Zr₅ZnSb₃ [#193] by the bands' velocities (r2SCAN, with PBEsol's spin-orbit correction) → plasma energy in r2SCAN 2.40 eV
W2Si [I4/mcm] by DFT-r2SCAN → bulk modulus 299 GPa
NaNdFeWO6 [P21] by r2SCAN+U (remark: 4f moments left out) → net moment 0.00 μB per atom
V₅C₂ [#15], (100) surface by DFT-r2SCAN → surface energy 2.86 J/m²
ordered Ga₀.₂Al₀.₈Sb [#160] by r2SCAN+rVV10 → bulk modulus 57 GPa
Cr4SiSe8 [F-43m] by r2SCAN+U → bulk modulus 54 GPa
PbSnO4 [P21212] by r2SCAN+rVV10 → volume 12.7 Å³ per atom
Mn₇Pd₉ [#139] by DFT-r2SCAN → volume 14.8 Å³ per atom
Ba3In [P63/m] by DFT-r2SCAN (remark: the magnetic order is undecided) → net moment 0.00 μB per atom
Ba₃Ta₄O₁₂ [#229] by Boltzmann equation in the hybrid HSE06 → share of the lattice thermal conductivity that is tunnelling between modes at 300 K by the Boltzmann equation in HSE06 5.47 %, mean width of the phonons, as a share of their frequency, at 300 K by the Boltzmann equation in HSE06 1.17 %
Li₃Ir₂In₃ [#160] by the Boltzmann equation for a metal (r2SCAN, scaled by Ziman's formula, with PBEsol's spin-orbit correction) → phonon-limited resistivity at 77 K by Ziman's formula in r2SCAN, with any correction for spin-orbit coupling 2.99 μΩ cm
YGeH [Cmcm] by DFT-r2SCAN → computed band gap 0.00 eV
LuCo₃Be₂ [#191], (101̄0) surface by DFT-PBEsol → surface energy 2.51 J/m²
BaSi₂B₂O₈ [#62] by DFT-r2SCAN → density 3.75 g/cm³, energy above competing phases -14 meV/atom, cohesive energy 6.57 eV/atom
Li₂BaSiTe₄ [#121] by strained cells' levels (r2SCAN, without spin-orbit coupling) → electrons' deformation potential 2.3 eV
Ga₄GeSb₂Se [#82] by r2SCAN+rVV10 → density 5.41 g/cm³, energy above competing phases 17 meV/atom, cohesive energy 3.32 eV/atom